ωB97M-V//ωB97X-D3(BJ) predicts that the gas-phase dissociation AlMe2(Me-amd)⁻ → AlMe2 + Me-amd⁻ (Me-amd: N,N'-dimethylacetamidinato) (remark: not checked against measurements; the ion is at best metastable; a dipole-bound anion wouldn't show in this basis) has a ΔE of dissociation at 0 K of 2.81 eV.
ωB97M-V//ωB97X-D3(BJ) predicts that the gas-phase dissociation AlH(tBu)⁻ → AlH⁻ + tBu (remark: not checked against measurements) has a ΔE of dissociation at 0 K of 2.38 eV.
ωB97M-V//ωB97X-D3(BJ) gives the reaction SeO2F⁺(g, rearranged) → SeOF⁺(g) + O(g) (remark: not checked against measurements) a ΔE of dissociation at 0 K of 1.59 eV.
ωB97M-V//ωB97X-D3(BJ) predicts that the gas-phase dissociation InCl(OiPr)⁻ → In(OiPr) + Cl⁻ (remark: not checked against measurements) has a ΔE of dissociation at 0 K of 1.47 eV.
ωB97M-V//ωB97X-D3(BJ) gives the gas-phase dissociation ZrCl3(Me-amd)⁺ → ZrCl3 + Me-amd⁺ (rearranged) (Me-amd: N,N'-dimethylacetamidinato) (remark: not checked against measurements) a ΔE of dissociation at 0 K of 4.67 eV.
ωB97M-V//ωB97X-D3(BJ) gives the reaction SiH3(NiPr2)⁺(g) → SiH2(NiPr2)(g) + H⁺(g) (remark: not checked against measurements) a ΔE of dissociation at 0 K of 9.57 eV.
ωB97M-V//ωB97X-D3(BJ) gives the gas-phase dissociation MoO2H2⁻ → MoO2H + H⁻ (remark: not checked against measurements) a ΔE of dissociation at 0 K of 4.67 eV.
ωB97M-V//ωB97X-D3(BJ) predicts that the reaction CoClBr⁺(g) → CoCl(g) + Br⁺(g) (remark: not checked against measurements) has a ΔE of dissociation at 0 K of 4.60 eV.